Computed values

According to r²SCAN+rVV10, TaVSSe3 (P3m1) has a formation energy per atom of -0.96 eV atom⁻¹.
At the PBEsol level, Sr2Ni2As2N (C2/m) shows a formation energy per atom of -0.71 eV atom⁻¹.